Calculated properties

Q: What does hybrid DFT (HSE06) give for RbAg3Se2 [C2/m, monoclinic]?
A: The calculated smallest direct gap is 0.867 eV.